Task: estimate the r2SCAN meta-GGA result for an O atom (bonded to 1 In and 2 Ga; to 1 In, 1 Ga and 1 Zn without the defect; 2.35 Å from the defect) at an O vacancy holding two H (charge +2; as one H on metal and a hydroxyl; the missing O was bonded to 2 In and 2 Zn; nearest metals Zn at 1.7 Å, Zn at 1.9 Å, In at 2.9 Å, In at 3.4 Å and Ga at 3.5 Å) in amorphous InGaZnO$_4$ quenched at 270 K/ps (remark: not checked against measurements; a learned potential made the glass; includes a lasting rearrangement of the glass; without the cell's charged background, about 0.2 eV higher per unit of positive charge; with the core hole its sign may differ).
Answer: initial-state oxygen 1s core-electron binding energy minus its mean value in the film without defects -0.23 eV and initial-state O 1s core-level binding energy shift relative to the same atom in the defect-free structure 0.55 eV